Q: What does strained cells' levels (r2SCAN, without spin-orbit coupling) give for SnGeTe2 [R3m] (temperature: 600, bands: hse06, carriers: electrons, doping: 19)?
A: The electrons' deformation potential is 2.6 eV.

Q: What does strained cells' levels (r2SCAN, without spin-orbit coupling) give for Mg3CdSb8 [C222] (temperature: 600, bands: hse06, carriers: electrons, doping: 19)?
A: The electrons' deformation potential is 2.1 eV.

Task: estimate the strained cells' levels (r2SCAN, without spin-orbit coupling) result for NaInSb4 [Pnma] (temperature: 600, bands: hse06, carriers: electrons, doping: 19).
Answer: electrons' deformation potential 3.4 eV

Q: What does strained cells' levels (r2SCAN, without spin-orbit coupling) give for MgSb2Te2Se2 [R-3m] (temperature: 600, bands: hse06, carriers: electrons, doping: 19)?
A: The electrons' deformation potential is 4.2 eV.

Task: estimate the strained cells' levels (r2SCAN, without spin-orbit coupling) result for AgAuSiSe3 [Cc].
Answer: electrons' deformation potential 3.5 eV

Task: estimate the strained cells' levels (r2SCAN, without spin-orbit coupling) result for Ag2ZnSiTe4 [Pc] (temperature: 600, bands: hse06, carriers: electrons, doping: 19).
Answer: electrons' deformation potential 5.8 eV

Q: What does strained cells' levels (r2SCAN, without spin-orbit coupling) give for LiTlS [P4/nmm] (temperature: 900, bands: hse06, carriers: electrons, doping: 19)?
A: The electrons' deformation potential is 1.8 eV.

Q: What does strained cells' levels (r2SCAN, without spin-orbit coupling) give for Cu3Au3Ta2Te8 [R3m] (temperature: 600, bands: hse06, carriers: electrons, doping: 19)?
A: The electrons' deformation potential is 0.6 eV.

Task: estimate the strained cells' levels (r2SCAN, without spin-orbit coupling) result for Pb7Bi4Te13 [P-1] (temperature: 600, bands: hse06, carriers: electrons, doping: 19).
Answer: electrons' deformation potential 2.6 eV

Q: What does strained cells' levels (r2SCAN, without spin-orbit coupling) give for sulvanite Cu3NbTe4 [P-43m] (temperature: 900, bands: hse06, carriers: electrons, doping: 19)?
A: The electrons' deformation potential is 1.9 eV.

Task: estimate the strained cells' levels (r2SCAN, without spin-orbit coupling) result for Cu2HgTiTe4 [P-42m] (temperature: 900, bands: hse06, carriers: electrons, doping: 19).
Answer: electrons' deformation potential 1.6 eV

Q: What does strained cells' levels (r2SCAN, without spin-orbit coupling) give for CuGa3P2Se2 [P-4m2]?
A: The electrons' deformation potential is 6.5 eV.